DFT results

formula, symmetry, case, method, result, measured
trigonal ordered In₀.₂₅Ga₀.₇₅P₀.₇₅Sb₀.₂₅, "P3m1, trigonal", at 3 GPa, DFT (PBEsol), lowest optical phonon at the zone centre (negative if imaginary) 37.87 cm⁻¹, -
orthorhombic Cs₂CaSe₂, "Ibam, orthorhombic", -, PET-OMAD-S (machine-learned potential), lowest optical phonon at the zone centre (negative if imaginary) 29.33 cm⁻¹, -
AsSeCl, P3m1, -, rev-vdW-DF2, lowest optical phonon at the zone centre (negative if imaginary) 106.5 cm⁻¹; mean lattice thermal conductivity at 300 K 3.753 W/(m K); lattice thermal conductivity across the c axis at 300 K 5.004 W/(m K); mean lattice thermal conductivity at 300 K with a single isotope of each element 3.788 W/(m K), -
cubic IrCoCuAl, "F4̄3m, cubic", -, HISS, lowest optical phonon at the zone centre (negative if imaginary) 170.9 cm⁻¹, -
tetragonal V₄Au, "I4/m, tetragonal", on the lattice of Ta4Au, DFT (PBEsol), lowest optical phonon at the zone centre (negative if imaginary) 73.51 cm⁻¹, -
hexagonal ZnS, "P6₃mc, hexagonal", at 10 GPa, DFT (PBEsol), lowest optical phonon at the zone centre (negative if imaginary) 18.49 cm⁻¹; mean electronic relative permittivity 6.112; long-wavelength refractive index (mean over directions) 2.472; birefringence (extraordinary less ordinary index) 0.005, "ZnS (cubic, F-43m) at ambient pressure: refractive index = 2.35 (at 633 nm, bulk); ZnS (phase not stated) at ambient pressure: electronic permittivity = 5.13; ZnS (wurtzite, P63mc) at ambient pressure: size of the birefringence = 0.004 (single crystal, at 1400 nm)"
orthorhombic Au₃Sn, "Pmmn, orthorhombic", -, PET-OMAD-S (machine-learned potential), lowest optical phonon at the zone centre (negative if imaginary) 44.20 cm⁻¹, -
tetragonal Cu₃Sc₃SiSe₈, "P4̄, tetragonal", -, r2SCAN meta-GGA, lowest optical phonon at the zone centre (negative if imaginary) 38.32 cm⁻¹, -